First-principles data

Formula & Space group & Functional & Remark & Result \\
\hline
ZnCrF$_{6}$ & R$\bar{3}$ & LDA+U & doubtful: it relaxed to a cell whose proportions differ from the given one's by over 8% & total magnetic moment per atom 0.25 μB/atom \\
ordered Ge$_{0.125}$Si$_{0.875}$ & P3m1 & GFN1-xTB (tight binding) & - & theoretical min. direct gap 0.947 eV \\